MgZn2Te3 (Cc), (010) surface, 6.6 Å film
functional: HSE12s
ionization energy: 5.83 eV

tetragonal titanium trialuminide (I4/mmm)
functional: r²SCAN
a: 3.852 Å
lattice parameter c: 33.58 Å

hexagonal Ir3TiCa2 (P6_3/mmc), scandium atom occupying a titanium lattice site, 1-in-6 replacement
functional: GGA-PBEsol
a: 5.553 Å
lattice parameter c: 8.021 Å
average nearest-neighbor distance at the 6-coordinate dopant site: 2.666 Å
change in cell volume per atom: 0.803 %

tetragonal Zn4FeSc5 (P4/mmm)
functional: GGA-PBEsol
enthalpy of formation: -0.33 eV per atom

pinchite (Hg5O4Cl2), sulfur atom occupying an oxygen lattice site, 1-in-16 replacement
functional: r2SCANh
computed width of the largest electronic gap close to EF: 1.349 eV
computed energy separation between the highest filled and lowest empty states: 1.349 eV

trigonal ruthenium triiodide (P-31m)
functional: PBEsol+DMFT
maximum dynamically screened moment of a d shell in the paramagnetic state: 0.625 Bohr magnetons
largest instantaneous d-shell moment m_inst: 1.477 Bohr magnetons

RuCoCu2Al5 (Imm2), (010) surface, 18.5 Å film
functional: MS-PBEl
computed band-gap energy: 0.00 eV

tetragonal Ti2HfSi2 (P4/mbm), (100) surface plane, 10.3 Å thick film
functional: HSE12s
electronic density of states near the Fermi level (within about 0.2 eV): 0.655 states/eV per atom